{"compound": "bare rutile SnO2(110)", "system": "recoil ejection of O from the surface, kick 25° from the outward normal at a random open azimuth to the O atom, which has 2 O-Sn bonds to the surface and is outermost, 1.29 nm² cell at 0 K", "method": "r2SCAN molecular dynamics", "remark": "not checked against measurements", "outward kinetic energy of escaped oxygen (estimated, 6.564 eV recoil) [eV]": 0.16, "outward kinetic energy of escaped oxygen (estimated, 7.056 eV recoil) [eV]": 0.54}